Computed values

single Al atom on S-deficient freestanding monolayer 1T-HfS2, with a closest pair of S atoms removed from the top and bottom surfaces, at its adsorption site by r2SCAN+rVV10 (remark: the spin state depends on the k-mesh) => site-projected moment of Al (Hirshfeld scheme) 0.14 μB, N↑ − N↓ 3 μB
one Al atom adsorbed on 4% biaxially tensile-strained free-standing pristine monolayer 1H-MoS2, at its adsorption site by r2SCAN+rVV10 (remark: the spin state depends on the k-mesh) => site-projected moment of Al (Hirshfeld scheme) 0.01 μB, N↑ − N↓ 1 μB
one Al atom on free-standing pristine monolayer 1H-WSe2, at 4% biaxial tension, where it lands by r2SCAN+rVV10 (remark: the spin state depends on the k-mesh) => site-projected moment of Al (Hirshfeld scheme) 0.01 μB, N↑ − N↓ 1 μB
single aluminum adatom on suspended monolayer WS2 (1H polytype) without defects, at its adsorption site by r2SCAN+rVV10 (remark: the spin state depends on the k-mesh) => site-projected moment of Al (Hirshfeld scheme) 0.00 μB, N↑ − N↓ 1 μB